Task: estimate the r2SCAN meta-GGA result for LaRh3 [R-3m].
Answer: mean Bader atomic volume of lanthanum 19.7 Å^3 and mean Bader atomic volume of rhodium 17.5 Å^3

Task: estimate the r2SCAN meta-GGA result for Lu₅Ir₄Ge₁₀ [No. 127].
Answer: mean Bader atomic volume of lutetium 14.8 Å^3, mean Bader atomic volume of iridium 22.6 Å^3 and mean Bader atomic volume of germanium 18.7 Å^3

Q: What does r2SCAN meta-GGA give for LiBi₃O₄At₂ [No. 38]?
A: The mean Bader atomic volume of lithium is 3.9 Å^3, the mean Bader atomic volume of bismuth is 20.6 Å^3, the mean Bader atomic volume of oxygen is 15.1 Å^3 and the mean Bader atomic volume of astatine is 46.1 Å^3.

Q: What does r2SCAN meta-GGA give for Cu₅Zn₂Ge [No. 139]?
A: The mean Bader atomic volume of copper is 12.0 Å^3, the mean Bader atomic volume of zinc is 12.3 Å^3 and the mean Bader atomic volume of germanium is 14.9 Å^3.

Task: estimate the r2SCAN meta-GGA result for Pd₂RhTe₂ [No. 72].
Answer: mean Bader atomic volume of palladium 18.1 Å^3, mean Bader atomic volume of rhodium 16.3 Å^3 and mean Bader atomic volume of tellurium 22.5 Å^3

Q: What does r²SCAN+U give for Sr₂NiPtO₆ [No. 14]?
A: The mean Bader atomic volume of strontium is 15.5 Å^3, the mean Bader atomic volume of nickel is 8.3 Å^3, the mean Bader atomic volume of platinum is 11.0 Å^3 and the mean Bader atomic volume of oxygen is 12.1 Å^3.

Task: estimate the r²SCAN+rVV10 result for Ba₅In₂P₆ [No. 55].
Answer: mean Bader atomic volume of barium 27.4 Å^3, mean Bader atomic volume of indium 23.0 Å^3 and mean Bader atomic volume of phosphorus 34.3 Å^3

Q: What does r2SCAN meta-GGA give for Mg14MnZn [Amm2]?
A: The mean Bader atomic volume of magnesium is 13.3 Å^3, the mean Bader atomic volume of manganese is 51.9 Å^3 and the mean Bader atomic volume of zinc is 43.7 Å^3.

Task: estimate the r2SCAN meta-GGA result for Fe₅Co₂ [No. 139].
Answer: mean Bader atomic volume of iron 11.5 Å^3 and mean Bader atomic volume of cobalt 11.6 Å^3

Task: estimate the r²SCAN+rVV10 result for Rb₂TiBr₂Cl₄ [No. 139].
Answer: mean Bader atomic volume of rubidium 27.1 Å^3, mean Bader atomic volume of titanium 8.4 Å^3, mean Bader atomic volume of bromine 34.9 Å^3 and mean Bader atomic volume of chlorine 30.3 Å^3

Task: estimate the r2SCAN meta-GGA result for Ti2PdN [Cmcm].
Answer: mean Bader atomic volume of titanium 9.6 Å^3, mean Bader atomic volume of palladium 20.2 Å^3 and mean Bader atomic volume of nitrogen 11.2 Å^3

Task: estimate the r2SCAN meta-GGA result for Mn₃Al₄ [No. 12].
Answer: mean Bader atomic volume of manganese 15.9 Å^3 and mean Bader atomic volume of aluminum 13.3 Å^3

Task: estimate the r²SCAN+rVV10 result for zircosulfate (Zr(SO₄)₂·4H₂O).
Answer: mean Bader atomic volume of zirconium 9.6 Å^3, mean Bader atomic volume of hydrogen 1.5 Å^3, mean Bader atomic volume of sulfur 3.4 Å^3 and mean Bader atomic volume of oxygen 14.7 Å^3

Q: What does r2SCAN meta-GGA give for perovskite lanthanum indium oxide?
A: The mean Bader atomic volume of lanthanum is 18.3 Å^3, the mean Bader atomic volume of indium is 11.3 Å^3 and the mean Bader atomic volume of oxygen is 13.6 Å^3.

Q: What does r2SCAN meta-GGA give for NbWMo [No. 156]?
A: The mean Bader atomic volume of niobium is 14.4 Å^3, the mean Bader atomic volume of tungsten is 18.3 Å^3 and the mean Bader atomic volume of molybdenum is 16.4 Å^3.

Q: What does r²SCAN+rVV10 give for selenium oxydifluoride [No. 29]?
A: The mean Bader atomic volume of selenium is 13.2 Å^3, the mean Bader atomic volume of oxygen is 15.6 Å^3 and the mean Bader atomic volume of fluorine is 15.9 Å^3.

Q: What does r²SCAN+rVV10 give for Ag₂MnSiSe₄ [No. 121]?
A: The mean Bader atomic volume of silver is 23.1 Å^3, the mean Bader atomic volume of manganese is 15.8 Å^3, the mean Bader atomic volume of silicon is 8.8 Å^3 and the mean Bader atomic volume of selenium is 31.2 Å^3.

Q: What does r2SCAN meta-GGA give for tin(II) oxide carbodiimide [No. 56]?
A: The mean Bader atomic volume of tin is 25.3 Å^3, the mean Bader atomic volume of carbon is 6.2 Å^3, the mean Bader atomic volume of oxygen is 13.3 Å^3 and the mean Bader atomic volume of nitrogen is 16.2 Å^3.

Task: estimate the r2SCAN meta-GGA result for LaYCo₂Si₂ [No. 99].
Answer: mean Bader atomic volume of lanthanum 24.7 Å^3, mean Bader atomic volume of yttrium 17.8 Å^3, mean Bader atomic volume of cobalt 13.8 Å^3 and mean Bader atomic volume of silicon 21.7 Å^3

Task: estimate the r2SCAN meta-GGA result for Pd2Cu2Ag3 [Cmmm].
Answer: mean Bader atomic volume of palladium 16.6 Å^3, mean Bader atomic volume of copper 11.5 Å^3 and mean Bader atomic volume of silver 16.2 Å^3

Q: What does r2SCAN meta-GGA give for Tl2CrPaS4 [P2/m]?
A: The mean Bader atomic volume of thallium is 29.5 Å^3, the mean Bader atomic volume of chromium is 12.1 Å^3, the mean Bader atomic volume of protactinium is 19.3 Å^3 and the mean Bader atomic volume of sulfur is 26.4 Å^3.

Q: What does r2SCAN meta-GGA give for Zr2CoGa3 [Cm]?
A: The mean Bader atomic volume of zirconium is 15.0 Å^3, the mean Bader atomic volume of cobalt is 16.3 Å^3 and the mean Bader atomic volume of gallium is 17.8 Å^3.

Q: What does r²SCAN+U give for RbCuAl(PO₄)₂ [No. 14]?
A: The mean Bader atomic volume of rubidium is 25.4 Å^3, the mean Bader atomic volume of copper is 9.4 Å^3, the mean Bader atomic volume of aluminum is 3.4 Å^3, the mean Bader atomic volume of phosphorus is 2.7 Å^3 and the mean Bader atomic volume of oxygen is 15.1 Å^3.

Q: What does r²SCAN+rVV10 give for Ba₂ZnCoO₂Te₂ [No. 156]?
A: The mean Bader atomic volume of barium is 26.8 Å^3, the mean Bader atomic volume of zinc is 15.3 Å^3, the mean Bader atomic volume of cobalt is 15.3 Å^3, the mean Bader atomic volume of oxygen is 17.7 Å^3 and the mean Bader atomic volume of tellurium is 40.4 Å^3.